Calculated properties

formula & case & method & remark & C_Q(¹⁷O) [MHz] \\
\hline
low-density amorphous InGaZnO$_4$ (5.24 g/cm³) & O atom (bonded to 2 Ga and 1 Zn; 3.22 Å from the defect) at an O vacancy (charge 0; the missing O was bonded to 1 Ga and 2 Zn; nearest metals Zn at 1.4 Å, Zn at 1.6 Å, Ga at 1.6 Å, Zn at 3.5 Å and Ga at 3.6 Å) & LAK on r2SCAN geometries & such values missed their lab check; a learned potential made the glass & 3.35 \\